First-principles data

* InCp adsorbed on bare bixbyite In2O3(111), not dissociated, surface concentration 0.56E14 cm-2: r²SCAN+rVV10 (remark: partly dissociated, with a bond stretched by over 18%; electrons probably enter the slab's conduction band, so it's sensitive to the cell and method; a lower structure may have been missed) shortest adsorbate In–surface In bond length 2.81 Å, d<sub>min</sub>(In_ads-O_surf) 2.15 Å, largest Δr(In–C) upon adsorption 0.682 Å, largest adsorption-induced change in C-C bond length 0.048 Å